Simulation summary

Formula & Symmetry & Functional & Result \\
\hline
NdPtAsO & P4/nmm & r2SCAN+rVV10 & highest plasma frequency of any direction 5.26 eV; difference between the highest and the lowest plasma frequency 4.55 eV \\
hexagonal CoHf₂Te₂ & P6₃/mmc & r2SCAN+rVV10 & highest plasma frequency of any direction 2.72 eV; difference between the highest and the lowest plasma frequency 0.85 eV \\
rhombohedral Nb₄C₂PS₂ & R3m & r2SCAN+rVV10 & highest plasma frequency of any direction 3.68 eV; difference between the highest and the lowest plasma frequency 2.54 eV \\
orthorhombic LuCoRh₂B₂ & Cmmm & r2SCAN+rVV10 & highest plasma frequency of any direction 6.13 eV; difference between the highest and the lowest plasma frequency 3.44 eV \\
La2Rh2I & P63/mmc & r2SCAN+rVV10 & highest plasma frequency of any direction 2.45 eV; ratio of the middle to the lowest plasma frequency 2.4 \\
hexagonal YRh₃Ga₂ & P6/mmm & r2SCAN+rVV10 & highest plasma frequency of any direction 7.69 eV; difference between the highest and the lowest plasma frequency 4.88 eV \\
Ga3Al & Cm & r2SCAN+rVV10 & highest plasma frequency of any direction 6.21 eV; difference between the highest and the lowest plasma frequency 4.11 eV \\
NaCu2S2 & P-3m1 & r2SCAN+rVV10 & highest plasma frequency of any direction 3.32 eV; difference between the highest and the lowest plasma frequency 1.82 eV \\
trigonal Rb₂K₂I & P3̄m1 & r2SCAN+rVV10 & highest plasma frequency of any direction 3.44 eV; ratio of the middle to the lowest plasma frequency 8.0 \\
D022 NbPd₃ & - & r2SCAN+rVV10 & highest plasma frequency of any direction 4.94 eV; difference between the highest and the lowest plasma frequency 1.27 eV \\
tetragonal CsAu₂Cd₂ & I4/mmm & r2SCAN+rVV10 & highest plasma frequency of any direction 4.78 eV; difference between the highest and the lowest plasma frequency 0.20 eV \\